SrRuFeO6 [P-31c, #163], -3% (0001) biaxial strain by HSE => average volume per atom 12.6 Å³ per atom